Simulation summary

a free-standing (100) film of 6 cation layers cut from polar orthorhombic (Pca21) HfO2, polar axis c, 1×2 cell, bare, doped with 1 Nb for Hf and 1 N for O per 51 Å² cell, dopants in the outermost cation layer; LDA on r²SCAN+rVV10 geometries (remark: the same calculation in r2SCAN+rVV10 missed its lab check; the doped film is only metastable; the doped film is only metastable with the dopants in the middle); segregation energy relative to the film centre, negative if favourable: -0.826 eV per Nb